First-principles data

r2SCAN+rVV10 run on monoclinic C₁₄H₁₄O₄ (P2₁) finished: mean Bader effective charge QB of C = 0.27 e, mean Bader effective charge QB of H = 0.06 e, mean Bader effective charge QB of O = -1.16 e
DFT-r2SCAN run on orthorhombic Sc₇AsS₅ (Cmcm) finished: mean Bader effective charge QB of Sc = 1.49 e, mean Bader effective charge QB of As = -2.14 e, mean Bader effective charge QB of S = -1.66 e
r2SCAN+rVV10 run on triclinic C₆H₁₀CuLi₂O₁₁ (P1̄) finished: mean Bader effective charge QB of Li = 0.91 e, mean Bader effective charge QB of Cu = 1.27 e, mean Bader effective charge QB of H = 0.42 e, mean Bader effective charge QB of C = 1.14 e, mean Bader effective charge QB of O = -1.28 e
DFT-r2SCAN run on tetragonal Y₂IrAl₄Ge₂ (I4/mmm) finished: mean Bader effective charge QB of Y = 1.56 e, mean Bader effective charge QB of Ir = -5.41 e, mean Bader effective charge QB of Al = 1.67 e, mean Bader effective charge QB of Ge = -2.19 e
DFT-r2SCAN run on tetragonal La₃In₂ (P4/mbm) finished: mean Bader effective charge QB of La = 1.03 e, mean Bader effective charge QB of In = -1.54 e
DFT-r2SCAN run on monoclinic Ca₇CuPt₂O₁₂ (C2) finished: mean Bader effective charge QB of Ca = 1.58 e, mean Bader effective charge QB of Cu = 1.06 e, mean Bader effective charge QB of Pt = 1.45 e, mean Bader effective charge QB of O = -1.25 e
DFT-r2SCAN run on orthorhombic Cu₂Au₄Ge (Cmmm) finished: mean Bader effective charge QB of Cu = 0.30 e, mean Bader effective charge QB of Au = -0.23 e, mean Bader effective charge QB of Ge = 0.31 e
r2SCAN+rVV10 run on BaAuSb (I41md) finished: mean Bader effective charge QB of Ba = 1.35 e, mean Bader effective charge QB of Au = -0.82 e, mean Bader effective charge QB of Sb = -0.53 e